We ran r²SCAN on orthorhombic RbBaPO₄ (space group Pnma) and found that its E_f is -2.88 eV atom⁻¹.